Simulation summary

Crystal & Space group & System & Functional & Remark & Result \\
\hline
TiSi2 & P3212 & Mg substituting for Ti, 1 in 9 & DFT-HSE06 & - & density of states within about 0.4 eV of the Fermi energy 0.306 states/eV per atom \\
MgPtIn & F-43m & - & MS-PBEl & - & density of states within about 0.4 eV of the Fermi energy 0.427 states/eV per atom \\
La2Pd4AgSi3 & P-4m2 & Au substituting for Pd (site 2 of 3), 1 in 16 & MS0 & - & density of states within about 0.4 eV of the Fermi energy 0.527 states/eV per atom \\
Ag6InSn & P-6m2 & - & DFT-r2SCAN & doubtful & density of states within about 0.4 eV of the Fermi energy 0.251 states/eV per atom \\
InCr4CoSe8 & F-43m & - & N12 & - & density of states within about 0.4 eV of the Fermi energy 0.464 states/eV per atom; near-EF spin polarization 50.70 %; maximum spin magnetic moment on a single atom 2.778 μB \\
Ti2ZnN & P6_3/mmc & - & LDA (VWN) & - & density of states within about 0.4 eV of the Fermi energy 0.568 states/eV per atom \\
TaTi3Si2Ge2 & Pmm2 & niobium dopant on a tantalum site, 1 in every 4 substituted & DFT (LDA) & - & density of states within about 0.4 eV of the Fermi energy 0.599 states/eV per atom \\
Au9Cu8Ag & Cm & far pair & r2SCAN-L & - & density of states within about 0.4 eV of the Fermi energy 0.304 states/eV per atom \\
Ti5RhSb2 & I4/mcm & - & DFT-r2SCAN & - & density of states within about 0.4 eV of the Fermi energy 1.148 states/eV per atom \\
NbVF6 & Fm-3m & neutral niobium monovacancy, supercell of 32 atoms & DFT-PBEsol & not the ground state & density of states within about 0.4 eV of the Fermi energy 0.648 states/eV per atom; near-EF spin polarization 17.55 %; net spin magnetization integrated over the cell 7.168 μB; maximum spin magnetic moment on a single atom 2.025 μB \\
Au5Ag & P4/mmm & neutral Au vacancy (site 2 of 3), 24-atom cell & DFT-PBEsol & - & density of states within about 0.4 eV of the Fermi energy 0.305 states/eV per atom \\
TaSn2S2Se4 & P3m1 & - & DFT (LDA) & - & density of states within about 0.4 eV of the Fermi energy 0.275 states/eV per atom \\
TiPtAl5 & P4/mmm & Ge substituting for Al (12-fold site), 1 in 20 & DFT-r2SCAN & - & density of states within about 0.4 eV of the Fermi energy 0.455 states/eV per atom \\
PuO2 & Fm-3m & neutral oxygen monovacancy, supercell of 24 atoms & DFT-r2SCAN & doubtful & density of states within about 0.4 eV of the Fermi energy 0.534 states/eV per atom; near-EF spin polarization 100 % \\
U4SbPN4 & Cmmm & - & DFT-HSE06 & - & density of states within about 0.4 eV of the Fermi energy 0.296 states/eV per atom; near-EF spin polarization 98.41 %; maximum spin magnetic moment on a single atom 1.363 μB \\
B20 NiSi & P2_13 & gallium dopant on a silicon site, 25% Ga doping & optB88-vdW & - & density of states within about 0.4 eV of the Fermi energy 0.330 states/eV per atom \\